Al2In4N4SbP (space group Cm) by HISS → volume 17.2 Å³/atom
AlAu (space group Pnma, #62) by PBEsol → volume 17.1 Å³/atom